DFT results

Q: What does rev-vdW-DF2 give for the band of the in-plane vibration of H bonded to three Mo (mixed with the up-and-down vibration of H bonded to three Mo; the higher in wavenumber of 2 such; one mode per cell) at the reacting site after the step SiHMe3 → SiMe3* + H* on bare Mo(110) (1.1 nm² cell) (remark: such values missed their lab check in r2SCAN+rVV10; the product may have lower forms)?
A: The harmonic frequency is 815 1/cm.

Q: What does r²SCAN+rVV10 give for the reaction O-Zr(NMe2)3* + NH2 → O-Zr(NMe2)2(NMeCH2)* + NH3 (hydrogen abstraction by a radical; following O-H* + Zr(NMe2)4 → O-Zr(NMe2)3* + HNMe2; the grafted Zr is bonded to one O and one OH of the surface) on α-cristobalite SiO2(101) with 4.9 single Si-OH groups per nm² (surface cell area 1.63 nm²) (remark: the starting surface has a lower form)?
A: The zero-point correction to Ea from the adsorbed state is -0.02 eV, the change in the transition-state energy on including ZPE, versus separated reactants is 0.03 eV, the zero-point energy correction to the adsorption energy before reaction is 0.05 eV and the change in the reaction energy on including ZPE, for separated reactants going to separated products is 0.06 eV.

Q: What does r²SCAN+rVV10 give for wurtzite AlN with Be on 16.7% of the cation sites and Sn on 16.7% of the cation sites (stress-free, one quasi-random Al32Be8Sn8N48 cell, lowest unconstrained path found for polarization reversal in 48 formula units)?
A: The transition-state cell volume normalised by the number of cation sites is 21.61 Å^3, the axial ratio c/a at the transition state is 1.610 and the calculated E_gap (at the transition state) is 2.11 eV.

Q: What does rev-vdW-DF2 give for SiH3SiHSiH3 on the Si-terminated CoSi2(111) surface with a precoverage of 4.0 Cp per nm² (1.49 nm² surface supercell) (remark: this method missed its lab check on clean surfaces; a bond is so stretched that an adsorbate may be little more than its pieces; the layer rearranges into a higher form than its reference, and a lower one may exist; an adsorbed state may be short-lived; the layer has a lower arrangement that the search missed; the clean surface was searched harder than the layer; the clean surface's cell may differ in width)?
A: The coverage-induced change in adsorption energy from the clean surface (positive if weaker) is 1.55 eV.

Task: estimate the PBE0-D3(BJ)/SMD//B3LYP-D4 result for Si–O bond cleavage in Si(OH)2F-OSiH3 (a cluster model of SiO2) by HF2⁻ in aqueous solution (etchant 1 mol dm⁻³, 1 additional explicit solvent water, associative mechanism) (remark: this method missed its lab check; with so few waters the separated reactants lie too high, so the etchant seems too reactive).
Answer: Gibbs free energy of the reactant complex relative to the separated reactants at 25 °C -0.1 kJ/mol, Gibbs free energy of the first transition state (Si-F bond formation) relative to the separated reactants at 25 °C 26.0 kJ/mol, Gibbs free energy change for forming the intermediate adduct from the separated reactants at 25 °C 11.8 kJ/mol, ΔG(TS2, Si–O cleavage + H transfer) vs. separated reactants at 25 °C 36.8 kJ/mol and Gibbs free energy change from the separated reactants to the product complex at 25 °C -8.6 kJ/mol

Task: estimate the r2SCAN result for the Nb-Y pair (Nb_Zr–Y_Zr) in monoclinic ZrO2 [P2_1/c] (q = 0) (remark: such values missed their lab check).
Answer: oxygen 1s initial-state core-level shift (CLS) in binding energy with respect to the pristine crystal, for the one atom with the lower value among 2 inequivalent types 3.0 Å from the center of the defect -0.12 eV, initial-state O 1s core-level binding energy shift relative to the pristine crystal for an atom 3.0 Å from the defect center (higher value of 2 inequivalent site types at that distance) 0.24 eV, initial-state O 1s core-level binding energy shift relative to the pristine crystal for an atom 3.3 Å from the defect center -0.27 eV, oxygen 1s initial-state core-level shift (CLS) in binding energy with respect to the pristine crystal, for the one atom with the lower value among 2 inequivalent types 3.8 Å from the center of the defect -0.22 eV, initial-state O 1s core-level binding energy shift relative to the pristine crystal for an atom 3.8 Å from the defect center (higher value of 2 inequivalent site types at that distance) 0.17 eV and initial-state O 1s core-level binding energy shift relative to the pristine crystal for an atom 4.0 Å from the defect center 0.29 eV

Q: What does PBEsol on r²SCAN geometries give for Ta interstitial in a-Zr41Si11N48 (initially placed in the largest voids and relaxed, averaged over sites) (remark: the same calculation in r2SCAN missed its lab check; a learned potential made the glass; other atoms move most in some hops; some hops don't start from their lowest state; the glass settled further at some sites; single hops understate the barrier to diffusion)?
A: The smallest single-jump activation barrier is 1.09 eV and the saddle-point energy of the lowest-barrier hop relative to bulk Ta is 1.08 eV.

Task: estimate the r²SCAN molecular dynamics result for the gallium recoil atom in GaP [F-43m] (13.1 eV PKA bonded to 4 P, 144-atom supercell, 0 K, recoil along [-1 1 0.2], 43° from the direction to a bonded neighbor, impact parameter 0.5 Å relative to the Ga atom 3.8 Å ahead, single trajectory).
Answer: displacement of the primary knock-on atom from its lattice site at 6.77 fs 0.40 angstrom, displacement of the primary knock-on atom from its lattice site at 8.7 fs 0.52 angstrom, displacement of the primary knock-on atom from its lattice site at 12.68 fs 0.74 angstrom, displacement of the primary knock-on atom from its lattice site at 19.11 fs 1.07 angstrom, displacement of the primary knock-on atom from its lattice site at 26.09 fs 1.39 angstrom and displacement of the primary knock-on atom from its lattice site at 39.08 fs 1.93 angstrom

Task: estimate the HSE06 result for the La-Y pair (La_Al–Y_Al) in sapphire (Al2O3) (lowest-energy structure taken separately for each charge) (remark: the supercell may bias an open shell's anisotropy; not checked against measurements).
Answer: sensitivity of the defect formation energy to biaxial tensile strain in the (001) plane, charge state +1, electron chemical potential at the VBM -918 meV/%, strain derivative of the defect formation energy for uniaxial stress along [100] (tensile strain positive), charge state +1, EF at the VBM, minimum over defect orientations -364 meV/% and strain coefficient of the formation energy (tension positive) for uniaxial loading along [100] with free lateral relaxation, most positive over orientations, charge +1, Fermi level at EV -299 meV/%

Q: What does optB86b-vdW on r²SCAN geometries give for Sb migration by the vacancy mechanism in V2AlC [P63/mmc] (on Al's site, paired with a vacancy of Al) (remark: the same calculation in r2SCAN missed its lab check; diffusion in real samples may be far faster)?
A: The activation energy for diffusion including the vacancy formation energy relative to bulk aluminum is 3.19 eV.

Task: estimate the PBEsol result for a 4-atom Sb cluster on TiN(111) capped by 1 ML NH occupying the N sites of the following layer (best structure from the search, no reaction with the substrate) (remark: the same calculation in r2SCAN+rVV10 missed its lab check; the intact adatom is only metastable; an idealized termination).
Answer: binding energy per atom relative to isolated adatoms (positive = bound) 1.53 eV and dissociation energy for loss of one atom as an isolated adatom 2.64 eV

Q: What does PBEsol give for W occupying an interfacial Si site in the coincidence-matched Si-terminated CoSi2(111)/Ru(0001) heterostructure (one solute per 0.86 nm² of interface, lattice-matched at 7:13 surface cells with a 5.2° twist, mismatch strain of 2% and 2% taken up by Ru) (remark: the same calculation in r2SCAN missed its lab check; an idealized interface, with no sites tried inside the Ru; the conductor would break within itself first)?
A: The solute-induced change in the work of separation per solute atom in the Rice-Wang model, solute on the CoSi2 side after fracture (negative = embrittling) is -0.28 eV.